DFT results

With HISS, we obtain for Mg2Pb5S5Se2 in R3m a calculated band gap of 0.73 eV.
With PBEsol+DMFT, we obtain for VN in I4/mmm a max. long-lived d moment (PM state) of 0.409 Bohr magnetons, a maximum instantaneous local moment of a d shell of 1.776 Bohr magnetons and an effective mass enhancement of 1.564.
Calculations on tetragonal Co4EuP3 in P4/mmm, #123 (under biaxial strain of -1% in the (001) plane) with HSE06 yield an average DOS within approximately ±0.2 eV of the Fermi level of 0.287 states/eV per atom, a spin polarisation of the electronic states near the Fermi level of 13.14 %, a largest on-site spin moment of 6.906 Bohr magnetons, a ΔE vs. the undeformed cell of 2.785 meV per atom and an average in-plane stress (tensile positive) of -3.329 GPa.
With LDA, we obtain for tetragonal Co3Fe2Mn5 in P4/mmm, #123 (under biaxial strain of +2% in the (100) plane) a net magnetization of 1.83 μ_B/atom.